First-principles data

GGA-PBEsol run on Ti2Ni2Ag [P4/mbm], Ta substituting for Ti, 1 in 12 finished: average DOS within approximately ±0.4 eV of the Fermi level = 0.845 states/eV per atom
GGA-PBEsol run on Mg2InBi [No. 59], Cd replacing In, 1 in every 8 substituted finished: average DOS within approximately ±0.4 eV of the Fermi level = 0.445 states/eV per atom
HISS run on TiCu2Al4 [No. 160], Zr replacing Ti, 1 in every 4 substituted finished: average DOS within approximately ±0.4 eV of the Fermi level = 0.360 states/eV per atom
r²SCAN+SOC run on CuTi2Sb3 [P-4m2] finished: average DOS within approximately ±0.4 eV of the Fermi level = 0.671 states/eV per atom
optB88-vdW run on TaRu3 [No. 194], neutral Ru vacancy, supercell size: 24 atoms finished: average DOS within approximately ±0.4 eV of the Fermi level = 1.095 states/eV per atom
HSE run on ScHf5N6 [C2/m], neutral Sc-on-Hf antisite (site 1 of 3), 36-atom cell finished: average DOS within approximately ±0.4 eV of the Fermi level = 0.246 states/eV per atom
GFN1-xTB (tight binding) run on NbW3S3Se5 [No. 6], neutral Se vacancy (site 1 of 5), supercell size: 24 atoms (remark: doubtful: the average over energy may be far from the value at the Fermi level itself, and can even change the other way) finished: average DOS within approximately ±0.4 eV of the Fermi level = 0.194 states/eV per atom
HSE run on La2Ir3CoSi4 [No. 115], neutral Si-on-Ir antisite (site 1 of 3), supercell size: 30 atoms finished: average DOS within approximately ±0.4 eV of the Fermi level = 0.287 states/eV per atom
r²SCAN run on AgInSe2 [No. 166], Cl replacing Se, 1 in every 26 substituted finished: average DOS within approximately ±0.4 eV of the Fermi level = 0.177 states/eV per atom
r²SCAN run on Cu6BiO8 [No. 225], neutral native Bi interstitial, supercell size: 30 atoms finished: average DOS within approximately ±0.4 eV of the Fermi level = 0.657 states/eV per atom
GGA-PBEsol run on TiRhZn [No. 63] finished: average DOS within approximately ±0.4 eV of the Fermi level = 0.608 states/eV per atom
GGA-PBEsol run on ScInAl [P-6m2], neutral In-on-Al antisite, 36-atom cell finished: average DOS within approximately ±0.4 eV of the Fermi level = 0.446 states/eV per atom
HSE run on ordered CaNbSn0.75Ge0.25 [No. 38] finished: average DOS within approximately ±0.4 eV of the Fermi level = 0.475 states/eV per atom
SCAN+rVV10 run on SnPt3Se8 [No. 164] finished: average DOS within approximately ±0.4 eV of the Fermi level = 0.122 states/eV per atom
OFR2 run on Ca2Rh [No. 225] finished: average DOS within approximately ±0.4 eV of the Fermi level = 0.613 states/eV per atom
TM run on MgLa2YN [No. 123], neutral Mg vacancy, supercell size: 30 atoms finished: average DOS within approximately ±0.4 eV of the Fermi level = 0.924 states/eV per atom
GGA-PBEsol run on In4AgAu3As8 [No. 2] finished: average DOS within approximately ±0.4 eV of the Fermi level = 0.255 states/eV per atom, energy relative to the composition-weighted average of InAuAs2 and InAgAs2 in their C2/m forms = -0.921 meV atom⁻¹
r²SCAN+rVV10 run on RuI3 [No. 162] finished: average DOS within approximately ±0.4 eV of the Fermi level = 0.847 states/eV per atom, spin polarization P close to the Fermi level = -50.74 %, largest local spin magnetic moment μ_spin = 0.630 Bohr magnetons
GGA-PBEsol run on NbRhAs2 [No. 62], Ni replacing Rh, 1 in every 8 substituted finished: average DOS within approximately ±0.4 eV of the Fermi level = 0.438 states/eV per atom
HSE run on LaYZnAl [No. 216], neutral La vacancy, supercell size: 32 atoms finished: average DOS within approximately ±0.4 eV of the Fermi level = 0.592 states/eV per atom
SOGGA run on TaNi5 [No. 10] finished: average DOS within approximately ±0.4 eV of the Fermi level = 0.889 states/eV per atom
MS0 run on RhAl3 [No. 136], neutral Al vacancy (8-fold site), supercell size: 32 atoms finished: average DOS within approximately ±0.4 eV of the Fermi level = 0.280 states/eV per atom
HISS run on rock salt GaTe, Pb replacing Ga, 1 in every 27 substituted (remark: doubtful) finished: average DOS within approximately ±0.4 eV of the Fermi level = 0.422 states/eV per atom
MS0 run on Hf3S2SeTe3 [No. 8], neutral Te vacancy (site 3 of 3), supercell size: 27 atoms finished: average DOS within approximately ±0.4 eV of the Fermi level = 0.346 states/eV per atom